[rev-vdW-DF2 on r²SCAN+rVV10 geometries] one Pd atom on free-standing monolayer 1H-WSe2 with two neighbouring Se vacancies in the upper face (remark: the same calculation in r2SCAN+rVV10 missed its lab check): E_bind at the most favourable binding site, free-atom reference, positive when bound = 4.32 eV, E_TS − E_free atom for penetration through the sheet = 0.03 eV, energy at the most stable site relative to an adatom on the pristine sheet = -2.36 eV, ΔE_TS for passing through the sheet (ref. adatom on pristine sheet) = 1.99 eV
[HSE06 + one-dimensional multiphonon theory] InP, Ga at the P position, M_tot = 1 μ_B at q = -1, M_tot = 0 μ_B at q = -2 (remark: other routes probably dominate; such values missed their lab check badly, and real capture can be far faster): direct NMP electron capture cross section, 300 K, charge state -1 = 1.2e-17 cm², direct NMP electron capture cross section, 150 K, charge state -1 = 1.1e-17 cm², direct NMP electron capture cross section, 450 K, charge state -1 = 1.1e-17 cm², direct multiphonon rate coefficient for electron capture at T = 300 K into the defect with initial charge q = -1 = 4.9e-10 cm³/s, E_σ for electron capture near 300 K, initial charge state q = -1 = 0.00 eV
[r²SCAN-D4//ωB97X-D3(BJ)] the gas-phase dissociation CHF=CF → C2HF + F, parent molecule: 1,2-difluorovinyl radical (remark: not checked against measurements): bond strength (BDE, 0 K) = 2.72 eV
[HISS] O-vacancy defect near the interface of an amorphous Al2O3 film on amorphous In3GaZn2O8, layer: amorphous Al2O3, distance from interface 1: 1.2 Å, bonded atoms: 3 Al (remark: one site in one model; one charge is only metastable; the same calculation in HSE06 missed its lab check): (+1/0) charge transition level above the a-In3GaZn2O8 VBM = 3.50 eV
[r²SCAN+rVV10] (110)-oriented rock-salt MgO/BeO superlattice, period of 2 + 1 cation planes, relaxed to zero stress (remark: not checked against measurements): formation energy from 0.667 MgO (rock salt) + 0.333 BeO (wurtzite) = 310.0 meV per formula unit
[DFT (LDA)] wurtzite GaN:Sc with 50% cation substitution and Sc columns running along the c axis, fully relaxed Ga24Sc24N48 supercell, single-domain (remark: not checked against measurements): stress-form piezoelectric constant (e33) = 2.54 C/m2, stress-form piezoelectric constant (e31) = -0.64 C/m2, stress-form piezoelectric constant (e15) = -0.23 C/m2, e31,f piezoelectric coefficient of a substrate-clamped film = -2.68 C/m2
[HSE06 on r²SCAN+rVV10 geometries] layered hexagonal (held flat) Al0.67Sc0.33N with La on 8.33% of the cation sites, clamped to the wurtzite phase's (0001) plane at -1% biaxial strain, one quasi-random Al28Sc16La4N48 cell (remark: not checked against measurements): energy relative to the wz film = 366.6 meV per formula unit
[r²SCAN with semicore states] amorphous In-Ga-Zn oxide (In:Ga:Zn = 4:1:1), O atom (bonded to 2 In and 1 Ga at 1.81 to 2.20 Å), defect-free, quenched sample 3 (remark: such values missed their lab check; a learned potential made the glass): nuclear quadrupole coupling constant C_Q of ¹⁷O = -3.55 MHz
[PBE0-D3(BJ)/SMD//B3LYP-D4] the aqueous cleavage of the Ge-Ge bond of GeH(GeH3)(SiH3)-GeH3 (a cluster model of SiGe) by water, 3 further explicit waters, in pure water, direct path with no adduct (remark: this method missed its lab check; a lower path may exist; ωB97M-V's barriers for Ge and SiGe are far above those from measured etch rates): ΔG‡ at 25 °C (maximum rise in G from the reactants or any prior minimum) = 180.3 kJ/mol, log10(k_Eyring/s⁻¹) per bond at 25 °C in pure water = -18.8
[hybrid DFT (HSE06)] bixbyite In2O3, diffusion of interstitial Cu, path: the lowest for long-range travel, charge +2 (remark: a rival form or path lies close; the supercell may bias an open shell's anisotropy; not checked against measurements): minimum eigenvalue of ΔP_ij = P_ij(saddle) − ⟨P_ij(ground state)⟩, averaged over orientations, P being the elastic dipole tensor (positive for expansion) = 4.1 eV, intermediate principal value of the saddle-point elastic dipole tensor relative to the orientation-averaged ground state (positive = expansive) = 4.8 eV, maximum eigenvalue of the elastic dipole difference P_saddle − ⟨P_gs⟩, with ⟨ ⟩ the average over orientations (positive = expansive) = 7.7 eV
[transition-state theory on ωB97M(2)//PBE0-D3(BJ)] gas-phase reaction Be(OtBu)2 → Be(OH)(OtBu) + Me2C=CH2 (remark: not checked against measurements): log10 of the first-order rate coefficient at the high-pressure limit, in s⁻¹, at 200 °C = -14.8, log10 of the first-order rate coefficient at the high-pressure limit, in s⁻¹, at 300 °C = -9.8, log10 of the first-order rate coefficient at the high-pressure limit, in s⁻¹, at 400 °C = -6.2
[ωB97X-D3(BJ)] gaseous SbH2(OiPr)⁻, doublet, anion of: dihydrido(isopropoxo)antimony: min. Sb-H distance (centre to ligand) = 1.721 Å, longest Sb–H distance from the central atom to a ligand = 1.807 Å, internuclear separation R(Sb–O) = 2.252 Å, H–Sb–H interatomic angle = 85 deg, minimum H-Sb-O angle = 81 deg, maximum H–Sb–O valence angle = 140 deg